Computed values

SnGe (Pmna) (+1% uniaxial strain along [010]) was studied in r2SCAN+D3(BJ), where its density of states within about 0.2 eV of the Fermi level equals 0.071 states/eV per atom, its energy relative to the unstrained cell equals 0.830 meV/atom and its uniaxial stress, positive in tension equals 0.889 GPa.
In3 N7 Sc4 (Immm, no. 71) was studied in PET-OMat-S+D3(BJ) (machine-learned potential), where its shear modulus (Hill average) equals 115.8 GPa, its Young's modulus (Hill average) equals 287.4 GPa, its Poisson's ratio (Hill average) equals 0.241, its longitudinal speed of sound in a polycrystal equals 7.381 km/s, its transverse speed of sound in a polycrystal equals 4.313 km/s and its elastic Debye temperature equals 624.5 K.
Within SevenNet-l3i5 (machine-learned potential), Bi1 La4 O4 Sb1 (Cmmm, no. 65) is found to have a formation energy of -2.72 eV per atom.
A15 V3Pb (Pm-3n) was studied in HSE, where its formation energy equals 0.14 eV per atom.
Within r²SCAN, Mo1 Ni6 Ru3 W2 (C2/m, no. 12) is found to have a calculated band gap of 0.00 eV.
Within MACE-MPA-0 (machine-learned potential), Ni1 O3 Si1 (R-3, no. 148) is found to have a lowest optical phonon at the zone centre (negative if imaginary) of 163.4 cm⁻¹.
Cs2 Ge2 S2 Se2 Sr1 (C2/m, no. 12) was studied in PET-MAD-S 1.6+D3(BJ) (machine-learned potential), where its lowest optical phonon at the zone centre (negative if imaginary) equals 32.79 cm⁻¹.
Within DFT-LDA, L12 Ni3Mn is found to have a magnetic moment of 1.01 μB per atom. In the lab, it shows a saturation moment per atom of 1.1 μB (Cu3Au type, 0 K, ordered state).
Within GGA-PBEsol, Ir1 Mn1 Te1 (F-43m, no. 216) is found to have an elastic constant C12 of 128.5 GPa, an elastic constant C44 of 33.78 GPa, a largest spin moment on one atom of 3.739 μB, a Poisson's ratio (Hill average) of 0.404, a longitudinal speed of sound in a polycrystal of 4.101 km/s and a transverse speed of sound in a polycrystal of 1.647 km/s.
ordered Ga0.5In0.5SbTe3 (Imm2, no. 44) was studied in GGA-PBEsol, where its calculated band gap equals 0.00 eV.
Within HSEsol+SOC, Fr2RbH3 (I4/mmm) is found to have a calculated band gap of 2.86 eV.
C6 Hf2 Ta3 V1 (P-3m1, no. 164) was studied in HSE (remark: doubtful: it includes the strain energy of another functional's geometry), where its formation energy equals -0.82 eV per atom.